Calculated properties

Compound & System & Theory & Remark & Result \\
\hline
amorphous Ga-Zn oxide (Ga:Zn = 5:1) & O atom (bonded to 3 Ga; 3.24 Å from the defect) at interstitial H (charge -1; as a hydroxyl; nearest metals Ga at 2.4 Å, Ga at 2.5 Å, Ga at 2.5 Å, Ga at 2.7 Å and Ga at 2.9 Å) & r²SCAN & such values missed their lab check; a learned potential made the glass; metals trap two of the electrons; includes a lasting rearrangement of the glass & oxygen-17 quadrupolar coupling C_Q 4.05 MHz; asymmetry parameter η of the electric field gradient tensor 0.42 \\
amorphous In$_2$O$_3$ (a-In$_2$O$_3$) & In atom (bonded to 6 O; 2.54 Å from the defect) at interstitial H (charge +1; as a hydroxyl; nearest metals In at 2.5 Å, In at 2.6 Å, In at 2.7 Å, In at 2.8 Å and In at 2.9 Å) & HSE06 on r2SCAN geometries & such values missed their lab check, which had only other elements; a learned potential made the glass & C_Q (e²qQ/h) of ¹¹⁵In 165 MHz \\